{"compound": "orthorhombic SnZrSe₃S", "space_group": "Pmn2₁", "method": "r2SCAN+rVV10", "zz component of the Zr electric-field-gradient tensor in its principal axis system [×10²¹ V/m²]": 5.41, "Zr quadrupolar asymmetry parameter ηQ": 0.09, "modulus of the zirconium nuclear quadrupole coupling e²Qq/h [MHz]": 23.0, "highest-frequency Zr NQR line [MHz]": 6.90, "zz component of the Sn electric-field-gradient tensor in its principal axis system [×10²¹ V/m²]": 6.77, "Sn quadrupolar asymmetry parameter ηQ": 0.02}